Calculated properties

At the DD-PBE0 on HSE06 geometries level, a pair made of substitutional Se and Ni at an interstitial site in Si (charge +1, spin 1/2, about Cs symmetry, nucleus: Si with 3 Si at 2.33 to 2.34 Å and 1 Se at 2.49 Å, with the most spin) (remark: probably depends on the cell's size; the isotropic part lacks core polarization) shows an isotropic ²⁹Si hyperfine coupling a of -25.3 MHz and an axial ²⁹Si hyperfine coupling b (A∥ = a + 2b) of -14.6 MHz.

At the rev-vdW-DF2 level, an ordered monolayer of the alkyne C8H6 (Ge-H* + R-C≡CH → Ge-CH=CHR*, R = phenyl) on H/Ge(111) (1 ML, on-top sites) (remark: not checked against measurements; a small difference, which magnifies errors) shows a reaction energy per added molecule (on going from 3.61 to 4.81 per nm², negative if favourable) of -2.1 eV.

At the r2SCAN level, an In atom (bonded to 5 O; 2.91 Å from the defect) at interstitial H (charge -1; as a hydroxyl; nearest metals Zn at 2.4 Å, In at 2.6 Å, Ga at 2.6 Å, In at 2.7 Å and In at 2.9 Å) in amorphous In-Ga-Zn oxide (In:Ga:Zn = 3:1:1) (remark: such values missed their lab check, which had only other elements; a learned potential made the glass; metals trap two of the electrons, and in HSE06 such forms are almost never as stable as charge +1; includes a lasting rearrangement of the glass) shows a quadrupole coupling C_Q of ¹¹⁵In of 349 MHz and a field-gradient asymmetry η of 0.17.

According to DD-r²SCAN, a pair made of N incorporated on the O sublattice and a vacancy on the Ga sublattice in β-Ga₂O₃ (on the Ga site with 4 O neighbours at a mean 1.84 Å and the O site with 3 Ga neighbours at a mean 1.87 Å, net spin 2 μB at charge 0 and 1 μB at charge -1) (remark: one charge is never the lowest (negative U); the host also self-traps holes; such values missed their lab check) has a vertical emission energy if radiative (hole capture at charge -1) of 2.01 eV and a vertical photoionization energy (hole release from charge 0) of 5.47 eV.

At the r2SCAN level, a Ga atom (bonded to 4 O at 1.79 to 1.92 Å) in amorphous mixed oxide of indium, gallium and zinc in the atomic proportions 1:3:6 (defect-free, quenched sample 8) (remark: such values missed their lab check; a learned potential made the glass) shows a quadrupole coupling C_Q of ⁷¹Ga of 15.9 MHz and a field-gradient asymmetry η of 0.40.

At the transition-state theory on RPBE with r²SCAN+rVV10's prefactor level, an isolated Ge adatom on W(100) (remark: the same calculation in r2SCAN+rVV10 missed its lab check on barriers) shows a rate per path of hopping in the easiest direction (25 °C) of 4.1e-13 s⁻¹, a rate per path of hopping in the easiest direction (100 °C) of 4.6e-08 s⁻¹, a rate per path of hopping in the easiest direction (250 °C) of 0.027 s⁻¹ and a rate per path of hopping in the easiest direction (400 °C) of 42 s⁻¹.

At the optB88-vdW//rev-vdW-DF2 level, the breakup of surface-bound CCHCHCCHC into adsorbed CCHCHC and CHC fragments on the (111) face of rhodium already carrying 4.0 CO per square nanometer (1.01 nm² cell) (remark: the same calculation in rev-vdW-DF2 missed its lab check on clean surfaces' barriers) shows an activation barrier from the adsorbed reactant of 1.42 eV, a reverse activation barrier from the separately adsorbed products of 1.08 eV and an energy of the transition state less that on the clean surface, both relative to the gas of -0.07 eV.

According to HSE06 on r²SCAN geometries, an In atom (bonded to 6 O at 2.09 to 2.27 Å) in amorphous mixed oxide of indium, gallium and zinc in the atomic proportions 1:2:1 (defect-free, quenched sample 8) (remark: such values missed their lab check, which had only other elements; a learned potential made the glass) has a quadrupole coupling C_Q of ¹¹⁵In of 148 MHz.

At the ωB97M-V/C-PCM//B3LYP-D4 level, Si–N bond cleavage in Si(CH₃)₃-NHSiH₃ (SiCN cluster model) by OH⁻ and N(CH₃)₄⁺ in aqueous solution (3 further explicit waters, etchant at 1 mol/L, its parts already together, associative path) (remark: this method missed its lab check) shows a Gibbs energy of the reactant complex relative to the separated reactants (25 °C) of 37.7 kJ/mol, a Gibbs energy of the first transition state relative to the separated reactants (Si-O forms, 25 °C) of 82.4 kJ/mol, a Gibbs energy of the intermediate relative to the separated reactants (adduct, 25 °C) of 82.9 kJ/mol, a Gibbs energy of the second transition state relative to the separated reactants (Si-N breaks and H transfer, 25 °C) of 87.7 kJ/mol and a Gibbs energy of the product complex relative to the separated reactants (25 °C) of -21.7 kJ/mol.

According to r²SCAN+rVV10, the band of the bend of SiH bonded to three Ir (the higher in wavenumber of 2 such; one mode per cell) at the reacting site after the step SiH3* → SiH2* + H* (earlier: SiH4 dissociates at its bond to H) on adsorbate-free Ir(111) (1.0 nm² cell) (remark: not checked against measurements; one H had left the Si atom beforehand, which the equation doesn't show; the product may have lower forms) has an infrared intensity (per cell, field normal to the surface) of 3.2 km/mol.

At the optB88-vdW//rev-vdW-DF2 level, the reaction 5 MoH2Cp2(g) + 9 SiH2Cl2(g) → Mo5Si3(s) + 10 CpH(g) + 6 SiHCl3(g) + 6 H2(g) (remark: this method missed its lab check, putting depositions too far uphill) shows an electronic reaction energy of -2.33 eV, a reaction free energy with each gas at 1 bar (200 °C) of -7.54 eV, a reaction free energy with each gas at 1 bar (300 °C) of -8.65 eV and a reaction free energy with each gas at 1 bar (400 °C) of -9.74 eV.

At the r²SCAN molecular dynamics level, one impact of a neutral 15 eV Ar atom on rearranged amorphous Si₃N₄ with F and NH (incident along the normal, aimed at a point 0.1 Å from the middle of the widest gap between the top atoms, on a line that passes 0.24 Å from H 1.7 Å below the top and 0.37 Å from N 2.5 Å below the top, slab at 0 K, depths below the host's highest atom, negative above it) (remark: the total energy wasn't well conserved; one trajectory, not a mean; a learned potential made the glass) shows a kinetic energy of the slab (at 1.3 fs) of 0.00 eV, a kinetic energy of the slab (at 8.8 fs) of 0.00 eV, a kinetic energy of the slab (at 16.3 fs) of 0.06 eV, a kinetic energy of the slab (at 24.3 fs) of 1.61 eV, a kinetic energy of the slab (at 29.4 fs) of 3.58 eV and a kinetic energy of the slab (at 36.6 fs) of 6.75 eV.

At the HSE06 level, interstitial H near the interface of HfO2/SiO2 on Si(110) (1.8 Å into the amorphous SiO2 from interface 1, the upper (110) face of Si against SiO2, bonded to 1 O at charge +1, bonded to 1 Hf + 1 Si at charge -1) (remark: one site in one model; the H stays a proton, with its electrons on the stack's own atoms; its depth differs with its charge; this method missed its lab check) shows an effective correlation energy U (charge 0) of -1.22 eV.

According to HISS, Al incorporated on the B sublattice in h-BN (P6₃/mmc) (net spin 0 μB at charge 0 and 1 μB at charge -1) (remark: one charge is never the lowest (negative U); from an extrapolated curve; such values missed their lab check) has a relaxation energy (charge -1, from the geometry of charge 0) of 1.32 eV.

According to PBEsol, Ru diffusion along the Σ3(112)[11̄0] symmetric tilt GB in fcc Cu (remark: the same calculation in r2SCAN missed its lab check; may depend on the cell's width) has an activation energy in the easiest direction minus the bulk's of -1.00 eV and an activation energy in the easiest direction minus the bulk's, plus the segregation energy of -1.08 eV.

According to PBEsol on r²SCAN geometries, an extra Pb atom in hydrogenated amorphous silicon nitride (SiN:H) with 20% H (charge +3, Fermi level at mid-gap, mean over cells' lowest sites) (remark: not checked against measurements; the glass is a bond-switching model; charge or spin leaves the guest in some cells; the guest binds to a flaw of the glass in some cells) has a solution energy (against bulk Pb) of 4.52 eV and a solution energy (against a free Pb atom) of 1.18 eV.

At the PBEsol on HSE06 geometries level, Sb incorporated on the Hf sublattice in ordered Hf₀.₅Zr₀.₅O₂ (Pc) (polar orthorhombic phase, Hf and Zr in alternate (001) planes, charge 0, spin 1/2, about C1 symmetry) (remark: this charge is never the stable one) shows a net spin on all the Hf atoms of 0.02 electrons, a net spin on all the O atoms of 0.63 electrons, a net spin on all the Sb atoms of 0.30 electrons and a net spin on all the Zr atoms of 0.05 electrons.

At the PBEsol level, Sn_4 cluster on the clean RuO₂(110) surface (unreacted with the surface) (remark: the same calculation in r2SCAN+rVV10 missed its lab check; the slab's magnetism may be an artefact; the heaped form may be barely stable, or a saddle) shows an energy of the heaped or upright form less the flat-lying form of 1.67 eV.

According to HSE06, a pair made of Ba incorporated on the Hf sublattice and Ta incorporated on the Hf sublattice in monoclinic HfO₂ (charge -2, spin 1/2, about C1 symmetry, nucleus: O with 3 Hf at 2.02 to 2.40 Å, 1 O at 2.32 Å and 1 Ta at 2.35 Å, 2.35 Å from the atom with the most spin) has an isotropic ¹⁷O hyperfine coupling a of -0.34 MHz, an axial ¹⁷O hyperfine coupling b (A∥ = a + 2b) of -2.97 MHz, a quadrupole coupling eQVzz/h of ¹⁷O of 1.77 MHz, a field-gradient asymmetry η of 0.78, a net spin on the atom (in its Voronoi cell) of 0.032 electrons and a net p spin on the atom (in its PAW sphere) of 0.003 electrons.

According to LAK on r²SCAN geometries, an O atom (bonded to 3 In and 1 Zn; 3.13 Å from the defect) at interstitial H (charge +1; as a hydroxyl; nearest metals Zn at 2.3 Å, Zn at 2.5 Å, Zn at 2.5 Å, Zn at 2.6 Å and Ga at 2.8 Å) in amorphous mixed oxide of indium, gallium and zinc in the atomic proportions 2:1:3 (remark: such values missed their lab check; a learned potential made the glass) has a quadrupole coupling C_Q of ¹⁷O of 3.42 MHz.

According to HSE06 + a hydrogenic model with r²SCAN's band mass, Na at an interstitial site in cubic ordered Mg₀.₁₂₅Zn₀.₈₇₅Se (F4̄3m) (an ordered alloy) (remark: a lower state may be missing; the host's gap may be too narrow; this method missed its lab check) has a transition level above valence band (+1/0) of 2.47 eV and a transition level below conduction band (+1/0) of 0.02 eV.

At the RPBE on rescaled rev-vdW-DF2 geometries level, Pd substituting for one Si atom in the top layer of the Ni/Si-terminated NiSi(010) surface (axes b < a < c) (remark: the same calculation in rev-vdW-DF2 missed its lab check on pure metals) shows a substitution energy (Pd taken from solid Pd, Si returned to solid Si) of 0.23 eV and a segregation energy (from the like site 5.0 Å deep, negative if this site is favored) of -1.13 eV.

At the ωB97X-D3(BJ) level, the transition state (TS) of RhH(PF₃)₃ + N₂O → RhH(O)(PF₃)₃ + N₂, a gas-phase oxygen transfer (singlet path) shows a N-O distance (breaking bond) of 1.65 Å, a N-O Mayer bond order (breaking bond) of 0.53, a Rh-O distance (forming bond) of 2.30 Å and a Rh-O Mayer bond order (forming bond) of 0.42.

According to r²SCAN+rVV10, a single Ta adatom at a B step (with a triangular microfacet) of Hf(0001) (remark: this method missed its lab check on metal adatoms; the adatom is metastable, as it's lower once it enters or rearranges the surface; the slab's magnetism may be an artefact) has an adsorption energy at the step's foot, from the free atom (negative if bound) of -7.035 eV.

According to r²SCAN+rVV10, a gain peak (mostly the antisymmetric C-H stretch of CH3 bonded to Si) in the infrared difference spectrum (after less before, reacting groups only, field normal to the surface, 20 cm-1 line width) of the step SiH3CH3(g) → SiH2CH3* + H* (at the two atoms of one dimer (bare Si and bare Si)) on clean Si₀.₂₅Ge₀.₇₅(001) (2 × 1) (2.5 nm² cell) (remark: not checked against measurements; the product may have lower forms) has an infrared intensity gained (per cell, as that of one line of the same height) of 3.1 km/mol.

According to rev-vdW-DF2, an ordered monolayer of the sulfonic acid C6H6O3S (R-SO3H → RSO3* + ½ H2, R = phenyl) on bare Co(0001) substrate (4.76 molecules per nm², 2 per cell) (remark: this kind of calculation missed its lab check; such tilts were far too large) has a mean tilt of the tails from the surface normal of 1 degrees.

At the r²SCAN+rVV10 level, antipolar o-Hf₀.₅Zr₀.₅O₂ (Pbca) with 6.25% of cation sites occupied by Mg and 6.25% by W (stress-free, one quasi-random Hf14Zr14Mg2W2O64 cell) shows an effective coordination number of W of 6.6, a mean bond length of W of 1.980 Å, an effective coordination number of O of 3.3 and a mean bond length of O of 2.119 Å.

At the PBEsol level, anatase TiO2 with 4 Sb for Ti and 1 Ti vacancy in 12 formula units (lowest arrangement found, stress-free) (remark: the same calculation in r2SCAN+rVV10 missed its lab check; the rutile cell can't hold a distortion that may lower it; these methods wrongly put other TiO2 phases below rutile) shows an energy relative to the rutile phase of 4.8 meV per formula unit.

According to HSE06 on r²SCAN geometries, an O atom (bonded to 1 In, 1 Ga and 2 Zn; to 1 Ga and 2 Zn without the defect; 1.99 Å from the defect) at an O vacancy (charge +2; the missing O was bonded to 2 In and 2 Zn; nearest metals Zn at 1.8 Å, In at 2.3 Å, In at 2.3 Å, Zn at 2.8 Å and Ga at 3.3 Å) in amorphous mixed oxide of indium, gallium and zinc in the atomic proportions 1:1:2 (remark: such values missed their lab check; a learned potential made the glass) has a quadrupole coupling C_Q of ¹⁷O of -3.99 MHz.

At the r²SCAN+rVV10 level, Hf₀.₂₅Zr₀.₇₅O₂ (polar orthorhombic Pca2₁) doped with Mg on 3.12% of the cation sublattice and charge-balanced by vacancies on 1.56% of O sites (stress-free, one quasi-random Zr24Hf7MgO63 cell, uniform polarization reversal with the polar and spacer layers swapping roles) shows a volume per cation site (at the transition state) of 33.78 Å³ and a computed band gap (at the transition state) of 4.28 eV.

According to harmonic transition-state theory on r²SCAN+rVV10//rev-vdW-DF2, the Ni(CH₂CHCH₂)₂* → Ni(CH₂CHCH₂)(CH₂CCH₂)* + H* step on Si-terminated NiSi₂(111) at a CH₃ precoverage of 5.2 nm⁻² (1.15 nm² cell) (remark: the same calculation in rev-vdW-DF2 missed its lab check on clean surfaces' barriers; the surface itself rearranges; may be too fast, as any rise to the separated fragments isn't counted) has a log10 of the forward rate constant in s⁻¹ (200 °C) of -3.8, a log10 of the forward rate constant in s⁻¹ (300 °C) of -0.9, a log10 of the forward rate constant in s⁻¹ (400 °C) of 1.2 and a log10 of the reaction probability per collision from the gas (300 °C, if the layer doesn't block it) of -3.8.

At the HSE06 level, a pair made of Ca incorporated on the Al sublattice and F incorporated on the O sublattice in alpha-Al₂O₃ (charge +2, spin 1, about C1 symmetry, nucleus: Al with 6 O at 1.80 to 2.04 Å, 6.44 Å from the atom with the most spin) (remark: the isotropic part lacks core polarization) shows a principal ²⁷Al hyperfine value (smallest in size) of -7.23 MHz, a principal ²⁷Al hyperfine value (middle in size) of -7.61 MHz and a principal ²⁷Al hyperfine value (largest in size) of -8.42 MHz.